DFT results

HSE06 gives orthorhombic W3Rh intermetallic (Immm, #71) (at the lattice parameters of W3Ag) a density of states within about 0.2 eV of the Fermi energy of 0.743 states/eV per atom and a Fermi-surface average of v_F of 3.967 10⁵ m/s. HSE06 predicts that monoclinic niobium vanadium boride (NbVB8) (C2/m, #12) (under 12 GPa pressure) has a density of states within about 0.2 eV of the Fermi energy of 0.235 states/eV per atom. PBEsol predicts that orthorhombic indium(III) arsenate (Cmmm, #65) has a bulk modulus K of 182 GPa. LDA predicts that monoclinic Ga4In2Sb5P (Cm, #8) (remark: doubtful: it includes the strain energy of another functional's geometry) has a formation energy of -0.1 eV/atom.